DFT results

We ran r2SCAN+rVV10 with HSE06 band edges on a magnesium-for-cadmium substitution in zinc-blende cadmium telluride (F-43m) (best-case growth conditions for incorporation, μ_Mg = -1.02 eV and μ_Cd = 0 eV with the elemental standard states as zero) (remark: not checked against measurements) and found that its formation energy E$_f$ of the defect with charge 0 for a Fermi level at the top of the valence band is 0.02 eV and its formation energy (E$_F$ = E$_g$/2) is 0.02 eV.
When an ordered monolayer of the thiol C11H24S (R-SH → RS* + ½ H2, R = undecyl) on bare Ir(111) (5.24 molecules per nm², 1 per cell) is calculated with rev-vdW-DF2, the number of gauche defects in the tails is 0 per cell, the mean count of surface attachment bonds is 3 per molecule and the mean S_ads–Ir_surf bond length is 2.54 angstrom.
When the band of the Si-N stretch of NH2 bonded to Si (one mode per cell) at the reacting site after the step N-Hf(NH2)(NMe2)2* + NH3 → N-Hf(NH2)2(NMe2)* + HNMe2 (earlier: Hf(NMe2)4 binds at N-H and loses NMe2 as HNMe2, then NH3 replaces the grafted group's NMe2 with NH2, releasing HNMe2) on β-Si$_3$N$_4$(0001) with 6.0 NH$_2$/nm² and 6.0 NH/nm² (in-plane cell area of 1.5 nm²) is calculated with rev-vdW-DF2 (remark: not checked against measurements; the product may have lower forms), the IR intensity per cell with the field normal to the surface is 14 km/mol.
When an O atom (bonded to 3 In and 1 Zn; 3.10 Å from the defect) at an O vacancy holding one H (charge -1; as H on metal; the missing O was bonded to 2 In, 1 Ga and 1 Zn; nearest metals Ga at 1.8 Å, In at 2.1 Å, In at 2.2 Å, Zn at 2.2 Å and In at 3.5 Å) in amorphous In-Ga-Zn oxide (In:Ga:Zn = 5:1:3) is calculated with HSE06 on r2SCAN geometries (remark: such values missed their lab check; a learned potential made the glass; it may ionize in a larger cell; metals trap two of the electrons, and in HSE06 such forms are almost never as stable as charge +1), the ¹⁷O quadrupole coupling C_Q (eQV_zz/h) is -1.70 MHz.